First-principles data

Compound  Symmetry  Case  Functional  Result
SnGeO3  R-3  -  DFT-r2SCAN  calculated density 5.15 g/cc; energy relative to competing phases 1 meV per atom; cohesive energy of the solid 4.80 eV per atom
B1 Y1  R-3m  -  r2SCAN+rVV10  calculated density 4.85 g/cc; energy relative to competing phases 60 meV per atom; cohesive energy of the solid 5.75 eV per atom
Lu4 N16 Na2 O1 Si9  Cm  -  DFT-r2SCAN  calculated density 5.45 g/cc; energy relative to competing phases 22 meV per atom; cohesive energy of the solid 5.94 eV per atom
Cd1 S1 Se1  P2_13  -  DFT-r2SCAN  calculated density 5.38 g/cc; energy relative to competing phases 77 meV per atom; cohesive energy of the solid 2.64 eV per atom
Bi1 Y1  I4/mmm  treated as non-magnetic  DFT-r2SCAN  calculated density 7.72 g/cc; cohesive energy of the solid 4.16 eV per atom; DOS at EF 0.087 per eV per atom
Fe1 Ni3 Si4  R3  -  DFT-r2SCAN  calculated density 6.55 g/cc; energy relative to competing phases 37 meV per atom; cohesive energy of the solid 5.06 eV per atom; DOS at EF 0.29 per eV per atom
F2 S1 Sr2  P-3m1  -  r2SCAN+rVV10  calculated density 3.99 g/cc; energy relative to competing phases 28 meV per atom; cohesive energy of the solid 5.29 eV per atom
Hf1 K2 S3 Se1 Zn1  Cm  -  DFT-r2SCAN  calculated density 4.31 g/cc; energy relative to competing phases 32 meV per atom; cohesive energy of the solid 4.09 eV per atom
Ba3 Nb2 O11 Sc2 Sr1  P4/mmm  -  DFT-r2SCAN  calculated density 5.83 g/cc; cohesive energy of the solid 6.43 eV per atom; DOS at EF 0.124 per eV per atom
LuBiS3  P213  -  r2SCAN+rVV10  calculated density 6.25 g/cc; energy relative to competing phases 70 meV per atom; cohesive energy of the solid 4.57 eV per atom
C16 Ca4 Ga1 Hg2 K1  P3m1  -  r2SCAN+rVV10  calculated density 3.93 g/cc; cohesive energy of the solid 5.87 eV per atom; DOS at EF 0.312 per eV per atom
Ba1 Bi3 K3 S8 Sr1  R-3m  -  r2SCAN+rVV10  calculated density 4.61 g/cc; energy relative to competing phases 4 meV per atom; cohesive energy of the solid 3.78 eV per atom